Simulation summary

* outward diffusion of C at the Si-terminated NiSi2(111) surface, 2.0 C atoms/nm², from its most stable site 2.58 to 5.16 Å deep to that up to 2.58 Å deep: rev-vdW-DF2 (remark: not checked against measurements; a whole plane shifted sideways, so it may depend on the slab's size; not the effective barrier, as the route passes a lower minimum that would trap the atom) energy of the saddle point relative to the starting site, without zero-point energy 0.45 eV